Calculated properties

Sr9Cd4Bi9 (Pbam), +2% biaxial strain in the (010) plane by DFT-PBEsol → density of states within about 0.4 eV of the Fermi energy 0.289 states/eV per atom, energy difference ΔE with respect to the unstrained lattice 4.953 meV per atom, average in-plane stress (tensile positive) 1.127 GPa
C20H20S2 (P-1) by PET-MAD-S 1.6+D3(BJ) (machine-learned potential) (remark: without LO-TO splitting) → highest Γ-point phonon frequency 3166 1/cm
Cd5S2SeTe2 (R-3m) by PET-MAD-S 1.6 (machine-learned potential) → elastic constant C44 30.67 GPa, Poisson's ratio νH in the Hill approximation 0.306, vL (polycrystal) 3.860 km s⁻¹, transverse acoustic velocity vT in polycrystalline form 2.042 km s⁻¹, elastic Debye temperature θD 236.4 K
Y3CoO (P4/mbm) by DFT-r2SCAN → formation energy per atom -1.21 eV atom⁻¹
CeIrGa3 (I4mm) by DFT-HSE06 → atomic volume 18.9 Å3/atom
Au3AgIn3Bi2 (C222_1) by SevenNet-0 (machine-learned potential) (remark: without LO-TO splitting) → highest Γ-point phonon frequency 124 1/cm
Mn3NbFe2 (P4/mmm) by DFT-PBEsol → lowest zone-center optical phonon frequency (negative if imaginary) 124.1 1/cm
Au5BiO5 (C2/m) by DFT-r2SCAN → mean radius of the first coordination shell around the gold site 2.401 Å
CdZn5STe3Se2 (Pm) by DFT (LDA) → directionally averaged hole effective mass (harmonic mean) 0.207 mₑ
Y2TaMoCSi2 (Cm) by DFT-HSE06 → formation energy per atom -0.70 eV atom⁻¹
ThCr2Si2-type SmCo2P2, +1.6% uniaxial deformation along [001] by DFT-PBEsol → lattice parameter along the a axis 3.788 Å, c-axis length 9.777 Å, crystallographic density Dx 7.816 g/cm³, mean nearest-neighbour (NN) spacing 2.366 Å, shortest Sm–X distance (X in the first shell) 2.977 Å, maximum first-shell bond length around samarium 3.092 Å
molybdenum diselenide (MoSe2) (C2/m), +1.5% biaxial strain parallel to (100) by vdW-DF2 → energy difference ΔE with respect to the unstrained lattice 4.720 meV per atom, average in-plane stress (tensile positive) 2.106 GPa
orthorhombic palladium monogermanide by DFT-r2SCAN → density of states within about 0.2 eV of the Fermi energy 0.237 states/eV per atom
Sn3Cd4SeTe6 (C2/m) by DFT-PBEsol → density of states within about 0.4 eV of the Fermi energy 0.204 states/eV per atom
AgNCO (Cm) by DFT-HSE06 (remark: doubtful: it includes the strain energy of another functional's geometry) → formation energy per atom -0.21 eV atom⁻¹
PbCd2ZnSe4 (P1), Cm ordering, 54% unlike pairs by DFT-PBEsol → atomic volume 26.9 Å3/atom